First-principles data

According to r²SCAN, Ga_As near the Al2O3/cation-terminated In0.5Ga0.5As(001) interface (cation-terminated In0.5Ga0.5As(001)/Al2O3, lower face, interface 2, 0.7 Å inside the In0.5Ga0.5As, 2 Ga + 2 In site coordination) (remark: one site in one model; shallow levels aren't counted; includes a wider rearrangement of the stack; the defect moves or rebonds away from this site) has a charge state with the lowest formation energy at every Fermi level in the In0.5Ga0.5As gap of 2 e.